Relaxed structures from a DFT study of a Si dangling bond (backed by two Si and one O) near the interface of HfSiO4 on Si(001)

They can include metastable forms and reference structures, such as a clean host or a free molecule. Learned potentials proposed many of the starting structures, and made any amorphous part.

A reaction's end (H6Hf19O88Si123), relaxed in r2SCAN:
236
Lattice="10.8885 0 0 0 10.8885 0 -1.2979 0.0441 32.6726" pbc="T T T"
O 9.238 1.434 0.132
O 1.195 3.943 0.055
O 3.585 6.818 0.062
Si 0.244 5.232 0.445
Si 4.821 5.778 0.43
Si 5.623 10.251 0.436
Si 8.098 2.506 0.625
Si 7.426 8.655 0.613
Si 10.345 0.353 0.678
Si 2.271 2.891 0.737
Si 2.547 7.93 0.72
Si 9.319 4.191 1.72
Si 6.472 1.246 1.754
Si 6.443 6.881 1.786
Si 3.837 9.538 1.843
Si 3.835 4.156 1.893
Si 9.183 9.575 1.869
Si 1.032 1.42 2.035
Si 1.095 6.734 2.05
Si 5.18 2.691 3.14
Si 7.878 5.495 3.079
Si 10.548 8.179 3.211
Si 2.457 10.891 3.219
Si 7.846 0.031 3.266
Si 10.569 2.854 3.278
Si 5.115 8.158 3.271
Si 2.495 5.434 3.374
Si 6.55 4.093 4.487
Si 3.794 1.392 4.566
Si 9.21 1.433 4.587
Si 9.179 6.825 4.555
Si 1.068 9.532 4.558
Si 6.489 9.541 4.609
Si 1.067 4.11 4.673
Si 3.809 6.835 4.684
Si 5.132 0.03 5.949
Si 10.596 0.04 5.902
Si 7.862 2.775 5.942
Si 5.202 5.435 5.929
Si 10.562 5.496 5.95
Si 2.428 2.717 5.97
Si 2.409 8.203 5.975
Si 7.849 8.175 5.954
Si 1.053 1.365 7.321
Si 6.501 1.4 7.291
Si 3.805 4.102 7.287
Si 9.222 4.121 7.321
Si 1.037 6.844 7.311
Si 6.512 6.807 7.333
Si 3.772 9.566 7.33
Si 9.234 9.562 7.268
Si 7.864 0.022 8.63
Si 2.424 5.47 8.63
Si 2.408 0.024 8.697
Si -0.306 2.745 8.674
Si 5.152 2.755 8.655
Si 7.872 5.463 8.704
Si -0.31 8.214 8.653
Si 5.133 8.182 8.678
Si 3.795 1.408 10.011
Si 9.192 1.378 10.017
Si 1.083 4.117 10.011
Si 3.751 6.821 10.032
Si 9.232 6.86 10.025
Si 1.041 9.54 10.044
Si 6.52 9.554 10.021
Si 6.49 4.1 10.052
Si 5.148 0.043 11.358
Si 7.823 2.708 11.409
Si 2.469 2.781 11.375
Si -0.278 5.499 11.35
Si 5.121 5.474 11.396
Si 2.398 8.178 11.412
Si 7.867 8.192 11.405
Si -0.341 10.901 11.369
Si 1.081 1.38 12.629
Si 9.224 4.129 12.645
Si 3.807 9.564 12.706
Si 6.438 1.363 12.82
Si 3.808 4.123 12.814
Si 1.04 6.823 12.799
Si 6.478 6.833 12.754
Si 9.205 9.561 12.787
Si -0.25 2.777 13.911
Si 2.414 0.033 14.006
Si 7.83 5.401 14.041
Si 5.155 8.258 14.122
Si 5.118 2.745 14.243
Si 2.448 5.5 14.164
Si -0.346 8.18 14.159
Si 7.79 10.863 14.166
Si 9.234 1.471 15.215
Si 1.036 4.087 15.384
Si 9.058 6.833 15.43
Si 1.121 9.561 15.415
Si 3.625 1.379 15.515
Si 3.844 6.878 15.514
Si 6.575 4.075 15.579
Si 6.495 9.505 15.681
Si -0.22 0.233 16.512
Si -0.527 5.312 16.576
Si 5.596 5.886 16.702
Si 1.951 2.489 16.85
Si 8.336 2.959 16.785
Si 2.729 8.492 16.829
Si 4.869 10.789 16.834
Si 7.298 7.551 16.892
O 0.724 1.419 17.201
O 9.347 4.192 17.225
O 3.846 9.611 17.539
H 9.923 10.405 17.58
O 0.29 6.164 17.687
O 5.335 0.813 18.122
O 8.22 2.027 18.091
H 5.197 5.538 18.088
H 1.768 10.726 18.184
O 2.119 8.089 18.296
H 1.352 10.135 18.338
O 2.326 2.926 18.365
O 7.615 7.531 18.506
Hf 0.591 7.116 19.34
Si 4.807 1.002 19.637
O 3.178 0.672 19.703
O 9.92 8.538 19.774
O -0.29 0.413 19.854
Hf 8.865 1.696 19.944
Hf 3.179 9.416 19.884
O 9.804 5.862 20.027
Hf 1.547 2.132 20.051
O 4.138 7.746 20.14
O 5.128 2.457 20.242
O -0.106 3.257 20.182
O 7.535 0.371 20.302
O 4.379 5.063 20.27
O 1.955 6.191 20.346
Hf 8.242 7.279 20.368
O 1.272 9.128 20.392
O 8.324 3.603 20.45
Si -0.22 9.805 20.531
O 5.227 10.53 20.48
Si 9.701 4.368 20.745
Si 3.519 6.361 20.764
Si 4.293 3.634 21.023
O 2.743 3.209 21.119
O 7.614 8.979 21.281
Si 6.639 10.356 21.449
O 7.06 6.212 21.67
O 1.398 0.959 21.912
O 9.354 1.647 22.105
O 3.18 9.767 22.059
O -0.611 9.886 22.093
O 9.937 4.715 22.32
O 3.62 6.553 22.346
O 9.306 7.354 22.352
O 4.938 3.881 22.52
O 5.754 9.245 22.617
Si 2.683 0.296 22.73
O 6.929 0.576 22.651
O 3.846 1.36 22.928
Si 8.041 1.67 23.121
Si 9.668 6.033 23.235
Hf 7.36 8.001 23.207
Hf -0.171 0.389 23.327
Hf 4.141 8.193 23.324
O 7.373 3.116 23.38
Hf 6.574 5.038 23.352
O 5.748 6.965 23.907
O 2.091 7.998 24.028
O 8.263 5.916 24.081
O 1.867 10.898 24.117
Hf 4.58 2.684 24.214
O 0.064 6.176 24.179
O 8.92 0.994 24.355
O 7.852 9.145 24.667
Si 1.357 6.818 24.884
O 5.686 1.303 25.02
O -0.222 10.02 24.97
O 5.632 4.38 25.18
O 2.457 5.665 25.217
O 3.993 9.208 25.163
O 3.013 3.111 25.337
Hf 1.757 9.429 25.735
Hf 8.873 10.324 25.804
Si 2.532 4.39 26.212
O 0.972 7.674 26.205
Si 5.919 1.095 26.584
Si 4.545 9.262 26.689
O 7.457 0.686 26.922
O 1.07 4.281 26.934
O -1.043 1.178 26.952
O 5.669 8.158 27.067
O 5.076 10.723 27.087
Hf 5.716 4.42 27.225
O 1.216 10.623 27.233
O 5.624 2.49 27.309
O 8.985 9.171 27.409
O 3.591 4.61 27.452
O 3.173 9.094 27.518
O 7.633 4.714 27.74
Si 0.219 0.776 27.823
O 1.142 2.019 28.394
Si 5.81 7.651 28.627
Hf 8.417 1.102 28.682
O 5.194 6.145 28.65
Hf 0.606 4.097 28.781
O 9.576 3.208 28.892
Si 8.479 8.893 28.909
Si 8.654 4.601 28.991
O 7.393 7.679 29.008
O 3.547 0.848 29.056
O -0.916 5.613 29.058
O -0.582 0.306 29.187
O 5.258 3.811 29.54
O 7.847 10.271 29.468
Si 2.321 1.699 29.576
O 1.626 5.719 29.638
O 4.914 8.571 29.586
Hf 3.683 5.049 29.7
Hf 3.353 9.779 29.658
O 7.179 2.078 29.785
O -1.078 8.513 29.822
O 2.417 3.311 29.895
O 1.622 8.775 29.924
O 7.73 4.554 30.334
Si 6.553 3.403 30.428
Hf 0.185 7.021 30.396
O 1.586 0.672 30.606
Hf 0.203 10.105 30.742
O 3.98 5.391 31.589
O 3.848 10.263 31.557
O -0.951 6.108 31.715
H 6.551 8.293 31.917
O 6.106 3.196 31.959
O -1.044 10.8 32.038
O 0.402 8.432 32.056
H 1.676 2.23 32.319

A reaction's end (H6Hf19O88Si123), relaxed in r2SCAN:
236
Lattice="10.8885 0 0 0 10.8885 0 -1.2979 0.0441 32.6726" pbc="T T T"
O 9.25 1.433 0.135
O 1.212 3.941 0.058
O 3.599 6.82 0.068
Si 0.257 5.227 0.448
Si 4.832 5.776 0.429
Si 5.633 10.249 0.436
Si 8.109 2.505 0.626
Si 7.44 8.653 0.613
Si 10.354 0.351 0.683
Si 2.287 2.888 0.739
Si 2.556 7.929 0.717
Si 9.335 4.185 1.725
Si 6.487 1.241 1.757
Si 6.46 6.876 1.784
Si 3.849 9.533 1.845
Si 3.852 4.153 1.895
Si 9.196 9.571 1.873
Si 1.049 1.416 2.036
Si 1.111 6.729 2.053
Si 5.198 2.688 3.143
Si 7.896 5.492 3.081
Si 10.565 8.175 3.214
Si 2.474 10.888 3.222
Si 7.862 0.027 3.271
Si 10.587 2.849 3.281
Si 5.132 8.153 3.271
Si 2.513 5.431 3.376
Si 6.571 4.088 4.49
Si 3.814 1.387 4.569
Si 9.232 1.426 4.592
Si 9.199 6.819 4.559
Si 1.088 9.527 4.561
Si 6.507 9.534 4.613
Si 1.088 4.103 4.677
Si 3.831 6.829 4.688
Si 10.62 0.034 5.909
Si 7.885 2.77 5.945
Si 5.225 5.43 5.934
Si 5.153 0.025 5.952
Si 2.451 2.711 5.975
Si 10.584 5.489 5.953
Si 2.432 8.198 5.978
Si 7.87 8.169 5.957
Si 1.082 1.357 7.329
Si 6.526 1.393 7.294
Si 3.83 4.095 7.292
Si 9.247 4.114 7.326
Si 1.063 6.836 7.313
Si 6.538 6.799 7.34
Si 3.797 9.56 7.335
Si 9.258 9.553 7.272
Si 7.89 0.014 8.633
Si 2.453 5.466 8.634
Si 2.439 0.016 8.709
Si -0.279 2.738 8.678
Si 5.18 2.747 8.66
Si 7.899 5.456 8.711
Si -0.284 8.204 8.656
Si 5.16 8.177 8.683
Si 3.833 1.399 10.024
Si 9.224 1.365 10.019
Si 1.112 4.112 10.013
Si 3.782 6.814 10.04
Si 9.261 6.852 10.034
Si 1.072 9.523 10.049
Si 6.548 9.546 10.027
Si 6.518 4.09 10.058
Si 5.189 0.034 11.377
Si 7.856 2.695 11.409
Si 2.501 2.778 11.375
Si -0.245 5.492 11.359
Si 5.154 5.468 11.405
Si 2.429 8.165 11.425
Si 7.895 8.185 11.414
Si -0.31 10.885 11.369
Si 1.115 1.368 12.617
Si 9.256 4.114 12.642
Si 3.838 9.554 12.717
Si 6.494 1.351 12.839
Si 3.837 4.119 12.819
Si 1.076 6.807 12.818
Si 6.513 6.825 12.767
Si 9.238 9.549 12.796
Si -0.218 2.754 13.898
Si 2.447 0.039 14.006
Si 7.872 5.384 14.044
Si 5.183 8.244 14.136
Si 5.157 2.741 14.233
Si 2.477 5.478 14.193
Si -0.317 8.167 14.167
Si 7.854 10.857 14.202
Si 9.317 1.464 15.26
Si 1.07 4.021 15.388
Si 9.109 6.789 15.445
Si 1.147 9.576 15.412
Si 3.678 1.377 15.507
Si 3.864 6.876 15.541
Si 6.601 4.069 15.574
Si 6.533 9.49 15.688
Si -0.128 0.246 16.59
Si -0.466 5.247 16.6
Si 5.623 5.873 16.715
Si 8.348 2.947 16.786
Si 2.745 8.526 16.823
Si 4.906 10.789 16.829
Si 2.033 2.462 16.886
Si 7.331 7.531 16.885
O 9.361 4.169 17.242
H -0.396 8.061 17.216
O 0.903 1.307 17.37
O 3.852 9.641 17.529
H 9.941 10.466 17.626
O 0.417 5.993 17.736
H 10.175 8.547 17.689
O 5.355 0.82 18.116
O 8.195 2.018 18.089
H 5.245 5.517 18.104
O 2.093 8.173 18.28
O 2.388 2.997 18.371
O 7.655 7.547 18.496
Hf 0.566 7.155 19.283
O 3.139 0.652 19.616
Si 4.771 1.01 19.609
O -0.337 0.454 19.853
O 9.902 8.556 19.851
Hf 3.192 9.423 19.896
Hf 8.82 1.723 19.955
Hf 1.505 2.106 19.973
O 9.785 5.891 20.002
O -0.13 3.268 20.143
O 4.146 7.739 20.119
O 5.074 2.46 20.228
O 7.487 0.395 20.308
O 4.298 5.057 20.253
O 1.266 9.251 20.309
O 8.305 3.639 20.438
O 1.913 6.293 20.355
Hf 8.227 7.297 20.381
Si -0.233 9.852 20.537
O 5.182 10.546 20.48
Si 9.694 4.393 20.715
Si 3.49 6.381 20.755
Si 4.221 3.628 21.009
O 2.681 3.175 21.095
O 7.577 8.996 21.284
Si 6.602 10.37 21.452
O 7.024 6.23 21.666
O 1.375 0.963 21.89
O 9.318 1.667 22.108
O 3.15 9.765 22.055
O -0.612 9.912 22.103
O 9.934 4.737 22.291
O 3.604 6.564 22.337
O 9.269 7.365 22.364
O 4.885 3.887 22.5
O 5.717 9.254 22.618
Si 2.654 0.304 22.715
O 6.899 0.576 22.663
O 3.829 1.357 22.914
Si 8.006 1.677 23.125
Si 9.64 6.035 23.229
Hf 7.327 8.013 23.209
Hf -0.187 0.421 23.329
Hf 6.533 5.048 23.332
Hf 4.112 8.197 23.329
O 7.318 3.117 23.369
O 5.72 6.974 23.913
O 2.061 8.003 24.023
O 8.232 5.895 24.066
O 1.846 10.915 24.108
Hf 4.563 2.684 24.197
O 0.029 6.182 24.184
O 8.892 1.011 24.359
O 7.828 9.151 24.67
Si 1.327 6.824 24.882
O 5.665 1.307 25.02
O -0.24 10.041 24.967
O 5.607 4.386 25.17
O 2.43 5.674 25.214
O 3.962 9.214 25.167
O 2.998 3.12 25.323
Hf 1.733 9.439 25.727
Hf 8.852 10.334 25.801
Si 2.518 4.395 26.205
O 0.947 7.686 26.202
Si 5.9 1.1 26.583
Si 4.523 9.267 26.691
O 7.439 0.691 26.923
O 1.059 4.279 26.931
O -1.059 1.184 26.954
O 5.65 8.163 27.061
O 5.058 10.727 27.086
Hf 5.703 4.424 27.212
O 1.202 10.631 27.228
O 5.609 2.496 27.308
O 3.579 4.614 27.444
O 8.976 9.182 27.407
O 3.156 9.098 27.525
O 7.622 4.715 27.732
Si 0.205 0.78 27.823
O 1.13 2.02 28.397
O 5.186 6.145 28.642
Si 5.799 7.652 28.619
Hf 8.403 1.103 28.682
Hf 0.596 4.098 28.779
O 9.566 3.211 28.889
Si 8.47 8.896 28.906
Si 8.643 4.604 28.983
O 7.383 7.681 28.996
O 3.539 0.85 29.058
O -0.926 5.616 29.053
O -0.593 0.307 29.188
O 5.247 3.811 29.546
O 7.835 10.271 29.47
Si 2.311 1.7 29.576
O 1.617 5.721 29.636
O 4.906 8.569 29.585
Hf 3.677 5.049 29.695
Hf 3.348 9.78 29.658
O 7.17 2.08 29.787
O -1.088 8.513 29.82
O 2.407 3.313 29.892
O 1.616 8.775 29.922
O 7.72 4.56 30.327
Si 6.546 3.407 30.429
Hf 0.176 7.02 30.391
O 1.578 0.672 30.606
Hf 0.198 10.103 30.738
O 3.981 5.39 31.584
O 3.851 10.264 31.558
O -0.947 6.101 31.716
H 6.568 8.293 31.917
O 6.114 3.199 31.965
O -1.04 10.792 32.042
O 0.405 8.426 32.056
H 1.694 2.227 32.322

A reaction's end (H6Hf19O88Si123), relaxed in r2SCAN:
236
Lattice="10.8885 0 0 0 10.8885 0 -1.2979 0.0441 32.6726" pbc="T T T"
O 9.251 1.434 0.135
O 1.213 3.941 0.057
O 3.599 6.82 0.067
Si 0.258 5.227 0.448
Si 4.833 5.777 0.429
Si 5.633 10.249 0.436
Si 8.11 2.506 0.626
Si 7.44 8.654 0.613
Si 10.355 0.352 0.683
Si 2.288 2.888 0.739
Si 2.556 7.929 0.717
Si 9.336 4.186 1.724
Si 6.488 1.241 1.757
Si 6.46 6.877 1.784
Si 3.85 9.534 1.844
Si 3.853 4.154 1.894
Si 9.196 9.572 1.873
Si 1.05 1.417 2.036
Si 1.111 6.729 2.052
Si 5.199 2.688 3.142
Si 7.897 5.493 3.08
Si 10.566 8.176 3.214
Si 2.475 10.889 3.221
Si 7.863 0.028 3.27
Si 10.588 2.849 3.281
Si 5.133 8.154 3.271
Si 2.514 5.431 3.376
Si 6.571 4.089 4.489
Si 3.815 1.388 4.569
Si 9.232 1.427 4.592
Si 9.2 6.82 4.558
Si 1.089 9.527 4.561
Si 6.508 9.534 4.612
Si 1.089 4.104 4.676
Si 3.831 6.83 4.687
Si 10.621 0.035 5.908
Si 7.886 2.77 5.945
Si 5.226 5.43 5.934
Si 5.154 0.026 5.952
Si 2.452 2.712 5.974
Si 10.585 5.49 5.953
Si 2.432 8.198 5.977
Si 7.871 8.17 5.957
Si 1.083 1.357 7.329
Si 6.527 1.393 7.293
Si 3.831 4.095 7.292
Si 9.248 4.114 7.326
Si 1.064 6.836 7.313
Si 6.538 6.8 7.339
Si 3.797 9.56 7.335
Si 9.259 9.554 7.271
Si 7.89 0.014 8.633
Si 2.453 5.466 8.634
Si 2.44 0.017 8.708
Si -0.278 2.739 8.677
Si 5.18 2.748 8.66
Si 7.9 5.457 8.711
Si -0.283 8.204 8.656
Si 5.16 8.177 8.683
Si 3.833 1.399 10.023
Si 9.224 1.366 10.018
Si 1.113 4.112 10.013
Si 3.783 6.814 10.039
Si 9.262 6.853 10.034
Si 1.073 9.523 10.049
Si 6.549 9.546 10.027
Si 6.519 4.09 10.058
Si 5.19 0.035 11.377
Si 7.857 2.695 11.408
Si 2.502 2.779 11.375
Si -0.244 5.493 11.358
Si 5.155 5.469 11.404
Si 2.43 8.166 11.424
Si 7.895 8.186 11.413
Si -0.31 10.885 11.368
Si 1.115 1.369 12.616
Si 9.257 4.114 12.642
Si 3.839 9.555 12.717
Si 6.495 1.351 12.838
Si 3.838 4.12 12.818
Si 1.076 6.807 12.817
Si 6.514 6.825 12.767
Si 9.239 9.55 12.795
Si -0.218 2.755 13.897
Si 2.447 0.039 14.005
Si 7.872 5.384 14.043
Si 5.183 8.244 14.135
Si 5.158 2.742 14.233
Si 2.478 5.478 14.192
Si -0.316 8.168 14.166
Si 7.855 10.858 14.201
Si 9.317 1.465 15.259
Si 1.071 4.021 15.387
Si 9.11 6.79 15.444
Si 1.147 9.577 15.411
Si 3.678 1.378 15.506
Si 3.864 6.876 15.54
Si 6.602 4.069 15.573
Si 6.533 9.49 15.687
Si -0.128 0.247 16.589
Si -0.466 5.247 16.599
Si 5.624 5.873 16.714
Si 8.348 2.947 16.785
Si 2.745 8.527 16.822
Si 4.906 10.789 16.828
Si 2.034 2.462 16.885
Si 7.331 7.532 16.884
O 9.361 4.17 17.241
H -0.398 8.063 17.215
O 0.903 1.308 17.369
O 3.852 9.642 17.527
H 9.94 10.468 17.624
O 0.417 5.994 17.735
H 10.174 8.547 17.69
O 5.355 0.821 18.115
O 8.196 2.018 18.088
H 5.246 5.517 18.104
O 2.092 8.174 18.279
O 2.388 2.997 18.37
O 7.655 7.547 18.495
Hf 0.567 7.155 19.282
O 3.139 0.652 19.615
Si 4.771 1.01 19.608
O -0.337 0.453 19.852
O 9.902 8.556 19.85
Hf 3.192 9.423 19.895
Hf 8.821 1.723 19.954
Hf 1.505 2.106 19.972
O 9.786 5.891 20.001
O -0.129 3.268 20.143
O 4.147 7.739 20.116
O 5.074 2.46 20.228
O 7.488 0.395 20.308
O 4.298 5.057 20.253
O 1.266 9.251 20.309
O 8.306 3.639 20.437
O 1.913 6.293 20.354
Hf 8.228 7.297 20.38
Si -0.232 9.852 20.537
O 5.182 10.546 20.479
Si 9.694 4.393 20.714
Si 3.491 6.381 20.753
Si 4.221 3.628 21.008
O 2.682 3.175 21.094
O 7.578 8.996 21.283
Si 6.602 10.371 21.451
O 7.024 6.231 21.665
O 1.376 0.963 21.889
O 9.318 1.668 22.107
O 3.15 9.765 22.055
O -0.612 9.912 22.102
O 9.934 4.737 22.29
O 3.605 6.565 22.335
O 9.269 7.365 22.363
O 4.885 3.888 22.499
O 5.717 9.255 22.617
Si 2.654 0.304 22.714
O 6.9 0.577 22.662
O 3.829 1.357 22.913
Si 8.006 1.678 23.124
Si 9.641 6.035 23.227
Hf 7.327 8.013 23.208
Hf -0.187 0.421 23.329
Hf 6.533 5.048 23.332
Hf 4.112 8.198 23.329
O 7.319 3.118 23.368
O 5.72 6.974 23.912
O 2.062 8.003 24.023
O 8.232 5.896 24.065
O 1.846 10.915 24.107
Hf 4.563 2.684 24.197
O 0.03 6.182 24.183
O 8.892 1.011 24.358
O 7.829 9.151 24.67
Si 1.327 6.824 24.882
O 5.665 1.308 25.02
O -0.24 10.042 24.966
O 5.607 4.386 25.17
O 2.43 5.674 25.214
O 3.962 9.215 25.167
O 2.998 3.12 25.323
Hf 1.733 9.439 25.727
Hf 8.852 10.335 25.801
Si 2.518 4.395 26.205
O 0.947 7.686 26.201
Si 5.9 1.101 26.583
Si 4.523 9.268 26.691
O 7.439 0.691 26.922
O 1.059 4.279 26.931
O -1.059 1.184 26.954
O 5.649 8.164 27.061
O 5.058 10.728 27.085
Hf 5.703 4.425 27.211
O 1.202 10.631 27.228
O 5.61 2.497 27.307
O 3.579 4.614 27.444
O 8.975 9.182 27.407
O 3.155 9.099 27.525
O 7.622 4.716 27.732
Si 0.204 0.781 27.823
O 1.13 2.02 28.396
O 5.185 6.145 28.642
Si 5.798 7.652 28.62
Hf 8.403 1.103 28.682
Hf 0.596 4.098 28.779
O 9.565 3.211 28.889
Si 8.47 8.897 28.905
Si 8.643 4.604 28.983
O 7.382 7.681 28.996
O 3.54 0.85 29.056
O -0.926 5.616 29.053
O -0.593 0.308 29.188
O 5.247 3.811 29.545
O 7.836 10.271 29.47
Si 2.312 1.7 29.574
O 1.617 5.72 29.637
O 4.905 8.57 29.585
Hf 3.677 5.049 29.695
Hf 3.347 9.781 29.659
O 7.17 2.08 29.787
O -1.088 8.513 29.82
O 2.407 3.312 29.892
O 1.615 8.774 29.922
O 7.72 4.56 30.327
Si 6.546 3.408 30.429
Hf 0.176 7.02 30.391
O 1.58 0.669 30.603
Hf 0.197 10.102 30.737
O 3.982 5.391 31.584
O 3.852 10.265 31.558
O -0.948 6.101 31.716
H 6.568 8.293 31.917
O 6.114 3.199 31.965
O -1.039 10.794 32.042
O 0.405 8.426 32.056
H 1.696 2.226 32.322

A reaction's end (H6Hf19O88Si123), relaxed in r2SCAN:
236
Lattice="10.8885 0 0 0 10.8885 0 -1.2979 0.0441 32.6726" pbc="T T T"
O 9.249 1.429 0.135
O 1.211 3.937 0.058
O 3.596 6.816 0.067
Si 0.257 5.224 0.449
Si 4.831 5.774 0.43
Si 5.633 10.246 0.439
Si 8.109 2.502 0.626
Si 7.438 8.65 0.615
Si 10.353 0.348 0.684
Si 2.286 2.884 0.741
Si 2.555 7.926 0.719
Si 9.334 4.181 1.726
Si 6.487 1.238 1.759
Si 6.457 6.872 1.786
Si 3.849 9.529 1.846
Si 3.851 4.149 1.896
Si 9.195 9.568 1.874
Si 1.047 1.412 2.038
Si 1.109 6.725 2.054
Si 5.196 2.684 3.144
Si 7.894 5.488 3.081
Si 10.563 8.171 3.215
Si 2.472 10.884 3.222
Si 7.861 0.023 3.272
Si 10.585 2.845 3.283
Si 5.13 8.149 3.273
Si 2.511 5.426 3.378
Si 6.569 4.083 4.491
Si 3.812 1.383 4.57
Si 9.23 1.421 4.595
Si 9.196 6.815 4.559
Si 1.087 9.522 4.562
Si 6.506 9.529 4.614
Si 1.086 4.099 4.678
Si 3.829 6.824 4.69
Si 10.62 0.028 5.911
Si 7.883 2.765 5.948
Si 5.223 5.424 5.936
Si 5.151 0.02 5.953
Si 2.449 2.706 5.976
Si 10.581 5.485 5.954
Si 2.429 8.193 5.98
Si 7.868 8.164 5.958
Si 1.081 1.351 7.331
Si 6.523 1.387 7.295
Si 3.828 4.088 7.293
Si 9.245 4.109 7.328
Si 1.058 6.832 7.314
Si 6.536 6.793 7.341
Si 9.257 9.546 7.273
Si 3.794 9.555 7.337
Si 2.447 5.46 8.632
Si 7.89 10.898 8.632
Si -0.28 2.733 8.678
Si 5.176 2.74 8.663
Si 7.896 5.45 8.715
Si -0.29 8.196 8.662
Si 5.158 8.171 8.683
Si 2.437 10.898 8.712
Si 3.83 1.391 10.03
Si 9.221 1.362 10.02
Si 1.112 4.105 10.014
Si 3.775 6.808 10.034
Si 9.259 6.84 10.044
Si 6.551 9.539 10.022
Si 6.515 4.081 10.06
Si 1.065 9.52 10.052
Si 5.196 0.025 11.374
Si 7.855 2.689 11.414
Si 2.496 2.773 11.38
Si -0.247 5.474 11.368
Si 5.144 5.46 11.397
Si 2.42 8.157 11.42
Si 7.892 8.181 11.416
Si -0.314 10.887 11.374
Si 1.105 1.373 12.629
Si 9.253 4.099 12.662
Si 3.835 9.548 12.7
Si 6.499 1.339 12.843
Si 3.835 4.113 12.821
Si 1.073 6.795 12.818
Si 6.496 6.819 12.754
Si 9.235 9.549 12.799
Si -0.233 2.736 13.942
Si 2.46 0.04 13.989
Si 7.86 5.393 14.033
Si 5.16 8.229 14.122
Si 5.164 2.734 14.229
Si 2.471 5.466 14.198
Si -0.314 8.167 14.161
Si 7.852 10.845 14.218
Si 9.324 1.42 15.322
Si 1.059 4.031 15.416
Si 9.092 6.813 15.428
Si 1.179 9.557 15.378
Si 3.681 1.378 15.501
Si 3.859 6.858 15.546
Si 6.614 4.06 15.563
Si 6.505 9.462 15.668
Si -0.077 0.179 16.609
Si -0.492 5.299 16.584
Si 5.621 5.846 16.706
Si 8.363 2.962 16.801
Si 2.744 8.52 16.819
Si 4.9 10.78 16.821
Si 2.034 2.454 16.886
Si 7.311 7.515 16.875
O 9.371 4.196 17.249
O 0.936 1.272 17.373
O 3.848 9.637 17.527
H 10.116 10.284 17.647
O 0.316 6.185 17.677
H 7.783 10.577 17.985
O 5.358 0.81 18.11
O 8.183 2.068 18.125
H 5.244 5.488 18.096
H 7.969 9.888 18.185
O 2.064 8.216 18.278
O 2.378 3.003 18.37
O 7.62 7.522 18.492
Hf 0.565 7.189 19.308
O 3.142 0.658 19.613
Si 4.778 1.01 19.605
O -0.345 0.479 19.843
O 9.89 8.588 19.772
Hf 3.18 9.431 19.888
Hf 8.819 1.765 19.986
Hf 1.506 2.114 19.974
O 9.8 5.914 20.012
O 4.138 7.747 20.091
O 5.075 2.465 20.218
O -0.127 3.284 20.152
O 4.311 5.062 20.247
O 1.923 6.275 20.328
O 1.25 9.246 20.325
O 7.463 0.472 20.365
Hf 8.222 7.312 20.368
O 8.313 3.679 20.469
Si -0.25 9.869 20.507
O 5.184 10.551 20.483
Si 9.712 4.42 20.729
Si 3.496 6.385 20.736
Si 4.227 3.633 21.002
O 2.687 3.181 21.092
O 7.575 9.02 21.266
Si 6.596 10.391 21.47
O 7.026 6.25 21.658
O 1.375 0.962 21.884
O 9.322 1.684 22.128
O 3.15 9.768 22.051
O -0.639 9.924 22.072
O 9.963 4.761 22.302
O 3.604 6.581 22.317
O 9.274 7.383 22.352
O 4.893 3.893 22.493
O 5.716 9.26 22.617
Si 2.655 0.308 22.711
O 6.907 0.563 22.71
O 3.83 1.36 22.911
Si 8.009 1.68 23.146
Si 9.647 6.059 23.229
Hf 7.327 8.022 23.198
Hf -0.19 0.41 23.321
Hf 6.535 5.055 23.329
Hf 4.11 8.203 23.327
O 7.317 3.119 23.381
O 5.72 6.978 23.903
O 2.066 8.006 24.026
O 8.232 5.912 24.054
O 1.845 10.916 24.103
Hf 4.568 2.689 24.193
O 0.02 6.212 24.201
O 8.906 1.013 24.371
O 7.834 9.147 24.668
Si 1.331 6.832 24.891
O 5.659 1.312 25.024
O -0.238 10.03 24.958
O 5.609 4.395 25.166
O 2.428 5.672 25.211
O 3.966 9.221 25.168
O 3.004 3.122 25.32
Hf 1.741 9.445 25.729
Hf 8.858 10.328 25.802
Si 2.52 4.395 26.203
O 0.965 7.692 26.214
Si 5.903 1.104 26.585
Si 4.527 9.273 26.693
O 7.441 0.688 26.92
O 1.062 4.278 26.931
O -1.058 1.182 26.956
O 5.652 8.168 27.063
O 5.06 10.733 27.09
Hf 5.706 4.43 27.21
O 1.203 10.636 27.225
O 5.621 2.502 27.309
O 3.581 4.615 27.442
O 8.98 9.178 27.409
O 3.159 9.105 27.527
O 7.624 4.722 27.732
Si 0.205 0.782 27.825
O 1.13 2.021 28.399
O 5.186 6.147 28.641
Si 5.799 7.654 28.621
Hf 8.404 1.102 28.68
Hf 0.597 4.099 28.779
O 9.566 3.213 28.886
Si 8.472 8.895 28.907
Si 8.644 4.606 28.983
O 7.384 7.681 28.998
O 3.541 0.852 29.059
O -0.924 5.617 29.054
O -0.592 0.307 29.19
O 5.249 3.813 29.545
O 7.837 10.27 29.468
Si 2.313 1.701 29.577
O 1.619 5.721 29.636
O 4.906 8.571 29.587
Hf 3.678 5.049 29.696
Hf 3.348 9.783 29.662
O 7.171 2.08 29.786
O -1.087 8.512 29.823
O 2.408 3.314 29.893
O 1.617 8.775 29.924
O 7.721 4.559 30.327
Si 6.547 3.407 30.429
Hf 0.178 7.019 30.394
O 1.581 0.669 30.604
Hf 0.198 10.102 30.739
O 3.981 5.389 31.584
O 3.852 10.265 31.561
O -0.946 6.098 31.717
H 6.565 8.289 31.919
O 6.115 3.197 31.964
O -1.04 10.792 32.044
O 0.405 8.425 32.057
H 1.694 2.222 32.325
